Simulation summary

We ran r²SCAN on GdFeSi2 in Cmcm and found that its volume is 17 Å³/atom.